aluminum-doped Si3Ge (P-4m2) containing 7.5×10²⁰ cm⁻³ of substitutional Al_Si (2.08% of that sublattice), ordered alloy, periodic array of neutral dopants, site beside 2 Si and 2 Ge, at the undoped r2SCAN lattice, site symmetry mm2, no spin-orbit coupling
functional: HSE06 on r²SCAN geometries
remark: this method missed its lab check; another form is close in energy, and other methods may prefer it
m*_opt (holes): 0.350 m0
unscreened plasma energy ħω_p: 1.72 eV

Cl on O's site in amorphous InGaZnO4, at an O site originally bonded to Ga at 1.83 Å, In at 2.11 Å, In at 2.18 Å, In at 2.27 Å
functional: HSE06
remark: a learned potential made the glass; not checked against measurements; one site in one model; the ion has left its site, so it's more like an interstitial near a neutral vacancy; includes a lasting rearrangement of the glass; a lower form of another sort isn't counted
E_CBM - E(+1/−1): 0.25 eV

Hf adatom on the Al-terminated (001) surface of tetragonal Al3Hf (Strukturbericht D0_22), most stable of the surface-atom displacements tried in the original surface cell
functional: RPBE
remark: not checked against measurements; its lowest form is Hf on Al's site plus Al adatom
effective formation energy E_f,eff at T = 300 °C, referenced to the stoichiometric bulk: 0.72 eV

orthorhombic titanium disilicide (TiSi2) (space group Fddd), C54 structure, axes b < a < c, in biaxial tension in (010), equal strains in the plane, free along its normal
functional: PBEsol
remark: not checked against measurements; in r2SCAN an instability sets in before the peak
theoretical biaxial strength at the first true-stress peak: 23.6 GPa
nominal equibiaxial strain at the stress maximum: 16 %

monolayer MoS2 with an adsorbed W_5 cluster, putative global minimum, unreacted with the surface
functional: r²SCAN+rVV10
remark: this method missed its lab check; rests on an intact structure that is metastable against reacting with the surface
energy released per atom when isolated adatoms aggregate into the cluster (positive if exothermic): 2.90 eV
binding energy of one atom to the rest of the adsorbed cluster, relative to an isolated adatom (positive if bound): 3.76 eV
energy per metal atom referenced to the bulk phase of the metal: 3.53 eV
binding energy per atom relative to free atoms (positive = bound): 4.82 eV
energy cost of dividing into two surface-bound clusters with 3 and 2 atoms: 5.72 eV

shorted FeCAP made of (001)-oriented Pca21 Hf0.5Zr0.5O2 and (0001)-oriented, tungsten-terminated WN electrodes, monodomain ordered-alloy ferroelectric 8 cation layers thick, NiAs-type WN constrained to its in-plane lattice, abrupt interfaces, polarization with respect to Fm-3m fluorite
functional: PBEsol with a finer k-mesh on r²SCAN+rVV10 geometries
remark: the same calculation in r2SCAN+rVV10 missed its lab check; the electrode is strained by up to 7.2%; includes any change in the interface's bonding
ΔΦB for electrons (P away from electrode − P toward electrode): 0.06 eV

triclinic KHg (space group P-1), crystal structure from r²SCAN, cell edges a, b, c in order of increasing length
functional: LAK + Boltzmann transport with a constant relaxation time
remark: the same calculation in r2SCAN missed its lab check on Hall coefficients for a constant mean free path; a component's sign depends on the scattering that is assumed; so anisotropic that a polycrystal's value can lie far from the mean
ordinary Hall effect (OHE) coefficient averaged over orientations at 295 K (weak field, negative for electrons): -9.29 ×10⁻¹⁰ m³/C

amorphous Ta2O5 film surface with an areal OH density of 4.7/nm², RuO4 adsorbed, supercell area 1.27 nm², p_gas = 10 Pa
functional: transition-state theory on HSE06-D3(BJ)//r²SCAN+rVV10
remark: not checked against measurements; one patch of a glass that a learned potential made; the slab has a lower form
log₁₀ of the equilibrium fractional surface coverage of the undissociated molecule at 250 °C, reactions excluded: -4.4

(101) surface of α-cristobalite SiO2 with a single-silanol density of 4.9 nm⁻², etch step (*NH)2(*O)SiF + HF(g) → (*NH)2SiF2 + *OH (HF breaking the Si-O back bond; NH in place of two of the site's O neighbours), 1.63 nm² surface cell
functional: HSE06-D3(BJ)//r²SCAN+rVV10 with a ωB97M-V cluster correction
remark: r2SCAN+rVV10 missed its lab check on barriers
activation barrier relative to the adsorbed reactants: 1.83 eV
barrier height relative to the separated reactants: 1.20 eV
Ea,rev: 1.28 eV

gaseous In(OH)3⁻, doublet, anion of: trihydroxoindium
functional: ωB97X-D3(BJ)
Hirshfeld charge on In: 0.28 e
q_Hirshfeld per OH ligand: -0.43 e
unpaired spin population on indium from Hirshfeld analysis: 0.74
Hirshfeld spin per OH ligand: 0.09

O transfer from adsorbed cyclo[CH(O)CH2CH2CHCHCH2CH2CH] to the Ir(211) surface to form adsorbed cod, cod: 1,5-cyclooctadiene
functional: harmonic transition-state theory on RPBE//rev-vdW-DF2
log10(kf/s⁻¹) at 200 °C: 3.5
log10(kf/s⁻¹) at 300 °C: 5.3
log10(kf/s⁻¹) at 400 °C: 6.6
log10 of the reverse rate constant in s⁻¹ at 300 °C, per site at unit coverages: -4.7

tetragonal (P42/nmc) ZrO2 with Al on 9.38% of the cation sites and V on 9.38% of the cation sites, stress-free, one quasi-random Zr26Al3V3O64 cell
functional: HSE06
remark: not checked against measurements; the tetragonal cell is distorted, and is tetragonal only on average; the cell is held, and may deform if free
mean optical dielectric constant: 4.68